When SnTe (space group Pnma, #62) is calculated with r2SCAN+rVV10, the lowest optic-mode frequency ω_opt,min is 21 cm⁻¹ and the maximum phonon frequency ω_max at Γ (with NAC) is 149 cm⁻¹.

We ran r2SCAN+U on Ca4MnO5 (space group I4/m, #87) and found that its lowest optic-mode frequency ω_opt,min is 54 cm⁻¹.

We ran r2SCAN+U on Ba4Mo3O10 (space group I4/mmm) and found that its lowest optic-mode frequency ω_opt,min is 55 cm⁻¹.

We ran r2SCAN+U on Mg3FeSi2O8 (space group Pmc21) and found that its lowest optic-mode frequency ω_opt,min is 85 cm⁻¹.

We ran r2SCAN+U on Li4V7O12 (space group C2/m) and found that its lowest optic-mode frequency ω_opt,min is 118 cm⁻¹.

We ran r2SCAN+U on monoclinic FePO4 and found that its lowest optic-mode frequency ω_opt,min is 91 cm⁻¹.

We ran r2SCAN+rVV10 on SnGe7Te8 (space group R3m) and found that its lowest optic-mode frequency ω_opt,min is 51 cm⁻¹ and its maximum phonon frequency ω_max at Γ (with NAC) is 181 cm⁻¹.

We ran r2SCAN+U on MgV4O10 (space group Amm2, #38) and found that its lowest optic-mode frequency ω_opt,min is 76 cm⁻¹.